Simulation summary

Crystal, Space group, Theory, Clamped-ion dielectric permittivity ε(∞), Ionic part of the relative permittivity, Refractive index n, Optical anisotropy Δn, Optical reflectivity at photon energies below Eg, Electronic polarizability volume [Å³ per formula unit]
MnFe(PO4)2, "Pmn21, No. 31", r2SCAN+U and HSE06, 3.55, 6.04, 1.89, 0.110, 0.094, 15.2